| formula | symmetry | system | theory | E_form [eV/atom] | measured |
|---|---|---|---|---|---|
| IrTeBr | P3m1 | - | r2SCAN+rVV10 | -0.30 | - |
| TlBeF3 | Cm | no spin | r2SCAN+rVV10 | -2.88 | - |
| Sc3B2N4 | Immm | - | DFT (r2SCAN) | -1.55 | - |
| boron oxide | P41212, no. 92 | - | hybrid DFT (HSE06) | -2.45 | B2O3 (phase not stated): formation enthalpy = -1263.6 kJ/mol (298 K) |